ZrP2O6F2 (space group P-3, trigonal), neutral interstitial F, 33-atom host supercell by r2SCAN => largest atomic spin magnetic moment 0.105 Bohr magnetons
CaLa2As2 (space group P4/mbm, tetragonal) by PBEsol => bulk modulus K 63 GPa
Nb4AsP3 (space group Cm), Te substituting for As (site 1 of 2), 1 in 4 by r2SCAN+SOC (remark: doubtful: the average over energy may be far from the value at the Fermi level itself, and can even change the other way) => average DOS within approximately ±0.4 eV of the Fermi level 0.274 states/eV per atom
MnPdNi4 (space group F-43m, cubic), neutral vacant Pd site, 24-atom supercell, referenced to the pure elements by PBEsol => energy of formation 2.42 eV
Zr2RuGa3(10-10) slab (space group P6_3/mmc, hexagonal), slab thickness = 4.5 Å by vdW-DF3-opt2 => average DOS within approximately ±0.2 eV of the Fermi level 1.029 states/eV per atom
TaRh3(0001) slab (space group P6_3/mmc, hexagonal), slab thickness = 13.3 Å by r2SCAN => surface formation energy 2.60 J/m^2
UAu2Al2 (space group Cmme, orthorhombic) by HSE06 (remark: not the ground state) => average DOS within approximately ±0.4 eV of the Fermi level 0.496 states/eV per atom, degree of spin polarisation around EF 17.81 %, largest atomic spin magnetic moment 2.730 Bohr magnetons
InSiS3 (space group P-31m) by LDA => mh* (harmonic average over directions) 1.283 m0
YIn6GaN8 (space group P-42m, tetragonal), neutral vacant N site (next to 3 In and 1 Y), 32-atom host supercell by r2SCAN => average outward breathing displacement of the defect's nearest neighbours -0.086 Å, largest displacement of a host atom 0.100 Å
Ta2SnSe4(100) slab (space group Imm2, orthorhombic), slab thickness = 8.5 Å by r2SCAN+SOC (remark: doubtful: it includes the strain energy of another functional's geometry) => surface formation energy 0.82 J/m^2
Sr4ZnCdO6 (space group C2/m, monoclinic) by r2SCAN (remark: doubtful: it includes the strain energy of another functional's geometry) => mixing enthalpy with respect to Immm Sr2ZnO3 and Immm Sr2CdO3 -2.628 meV per atom
Li2UN2 (space group P-3m1) by SCAN+rVV10 => net magnetization 0.40 μB/atom
YCo2P2 (space group P4/nmm, tetragonal) by BEEF-vdW => average DOS within approximately ±0.4 eV of the Fermi level 0.525 states/eV per atom, degree of spin polarisation around EF 7.37 %, largest atomic spin magnetic moment 0.542 Bohr magnetons
Zr4O (space group R-3), neutral O vacancy (site 2 of 2), 30-atom cell, Zr-rich by r2SCAN => energy of formation 0.04 eV
Sn3O4 (space group P21/c), Fe substituting for Sn (3-fold site), 1 in 12 by TM => net magnetic moment of the simulation cell (spin only) 4 Bohr magnetons, largest atomic spin magnetic moment 3.453 Bohr magnetons
Cr4ZnGaS8 (space group I-4m2), neutral Zn interstitial, 28-atom cell, from the pure elements by LDA (remark: doubtful: it includes the strain energy of another functional's geometry) => energy of formation 1.40 eV